DFT results

Compound, Case, Theory, Remark, Log10 of the binding constant at 25 °C, Standard Gibbs energy of reaction at 25 °C [kJ/mol]
reaction [Ru(C2O4)2(H2O)2]⁻(aq) + C2O4²⁻(aq) ⇌ [Ru(C2O4)3]³⁻(aq) + 2 H2O, "ligand, in any protonation state: oxalate", ωB97M-V/SMD//B3LYP-D4 with no outer waters, this method missed its lab check; the method's mean absolute error on like measurements is 9.3 log units, 13.7, -78.3